Calculated properties

An In atom (bonded to 5 O at 2.16 to 2.38 Å and 1 N at 2.21 Å; bonded to the added N; 1.0 Å into the amorphous InGaZnO4 from the interface) at an O vacancy with added NH (charge 0; 1.2 Å into the amorphous InGaZnO4 from the interface) in a stack of bilayer of a-Al2O3 on top of a-InGaZnO4 was studied in r²SCAN ΔSCF on HSE06 geometries (remark: atoms' shifts narrowly missed their lab check; one small model of the interface), where its core-level In 3d binding-energy shift (relative to the mean line inside the amorphous InGaZnO4 without the defect) equals -0.23 eV.

A surface O atom (bonded to 4 Zn; 1.7 Å below the surface's top heavy atom; one of 6 alike) of fluorinated wurtzite ZnO(0001), with 5.6 bridging F per nm² was studied in r²SCAN+rVV10 (remark: the slab has an unscreened polarization field), where its shortest bond length O-Zn equals 1.94 Å and its longest bond length O-Zn equals 2.04 Å.

The reaction HfCl4 → HfCl3* + Cl* at a full inhibitor layer of benzaldehyde (bound by benzaldehyde → C7H5O* + ½ H2; 2.5 per nm²) on bare Ru(0001) (1.57 nm² cell, gas at 10 Pa) was studied in transition-state theory on r²SCAN+rVV10 (remark: not checked against measurements; the inhibitors move aside, over an unknown barrier; with estimated vibrations), where its log10 of the prefactor of the reaction from the adsorbed state in s⁻¹ (250 °C) equals 13.1 and its log10 of the rate constant of the reaction from the adsorbed state in s⁻¹ (250 °C) equals -0.3.

wurtzite-type BeO with zinc substituted on 41.7% of the cation sites (unstressed, disorder represented by a single Be28Zn20O48 quasirandom cell) was studied in r²SCAN+rVV10 (remark: not checked against measurements), where its longitudinal sound speed along c at open circuit equals 8.62 km/s.

Within CCSD(T)//ωB97X-D3(BJ), the gas-phase dissociation SeMe → Se + CH3 (remark: not checked against measurements) is found to have a bond dissociation energy at 0 K of 2.61 eV.

wurtzite-type GaN with lanthanum substituted on 16.7% of the cation sites (zero stress, one Ga40La8N48 special quasirandom structure (SQS), single-domain) was studied in LDA (remark: not checked against measurements), where its elastic constant C11 equals 264 GPa, its elastic constant C12 equals 131 GPa, its elastic constant C13 equals 108 GPa, its elastic constant C33 equals 287 GPa and its elastic constant C44 equals 65 GPa.

The model's 2 O atoms bonded to three Hf and one Si in the amorphous HfO2 in a stack of Si0.75Ge0.25(001) channel strained to Si with HfO2/SiO2 as gate dielectric was studied in PBEsol on HSE06 geometries (remark: atoms' shifts narrowly missed their lab check; one small model of the interface; the alloy is an ordered stand-in; includes this model's interface dipole), where its mean initial-state O 1s binding-energy shift (relative to the mean line inside the amorphous SiO2 on the channel's upper face) equals 0.60 eV, its lowest initial-state O 1s binding-energy shift (relative to the mean line inside the amorphous SiO2 on the channel's upper face) equals 0.60 eV and its highest initial-state O 1s binding-energy shift (relative to the mean line inside the amorphous SiO2 on the channel's upper face) equals 0.60 eV.

oxygen at the Σ5 [001](210) symmetrical tilt grain boundary in fcc rhodium (at interstitial sites, 1.24 atoms nm⁻² of solute) was studied in r2SCAN, where its shortest O-Rh distance equals 1.99 Å, its Bader charge of the O solute equals -0.91 e and its expansion normal to the boundary, relative to the clean one equals 0.05 Å.

CH2CCCCH2* dissociation to CH2CCCCH* + H* on the CoSi2(110) surface exposing both Co and Si was studied in r²SCAN+rVV10//rev-vdW-DF2 (remark: not checked against measurements), where its reaction energy (each species adsorbed separately) equals 0.01 eV.

the reaction Ir(acac)* + H* → Ir* + Hacac* on Ir(111) (Hacac: acetylacetone (enol), acac: acetylacetonate) was studied in r²SCAN+rVV10//rev-vdW-DF2 (remark: this method puts whole depositions too far uphill), where its reaction energy (each species adsorbed separately) equals 0.69 eV.

Within ωB97X-D3(BJ), the gas-phase reaction RuO4 + SiH(OSiH3)3 → RuH(O)3(OSi(OSiH3)3) (second reactant: a molecular model of a hydride; surface modeled: silica) (remark: a species has a lower, rearranged form) is found to have a reaction entropy at 298 K and 1 bar of -151.0 J/(mol K) and a zero-point contribution to the reaction enthalpy of 3.1 kJ/mol.

Within r²SCAN-D4//ωB97X-D3(BJ), the gas-phase ion-pair formation e⁻ + InMe(AsH3) → In(AsH3)⁺ + CH3⁻ + e⁻ (remark: not checked against measurements) is found to have a thermochemical threshold energy at 0 K of 7.55 eV.